Task: estimate the DD-PBE0 on HSE06 geometries result for carbon replacing aluminum neighboring silicon replacing aluminum (CAl–SiAl) in alpha-Al₂O₃ (spin-1/2 center with charge +1 and roughly C3 symmetry).
Answer: total spin population on the Al atoms 0.05 electrons, total spin population on the C atoms 0.69 electrons, total spin population on the O atoms 0.27 electrons and total spin population on the Si atoms 0.00 electrons

Task: estimate the DFT-HSE06 result for calcium replacing aluminum neighboring hafnium replacing aluminum (CaAl–HfAl) in AlN (spin-1/2 center with charge -1 and roughly C1 symmetry).
Answer: total spin population on the Al atoms 0.32 electrons, total spin population on the Ca atoms 0.05 electrons, total spin population on the Hf atoms 0.31 electrons and total spin population on the N atoms 0.32 electrons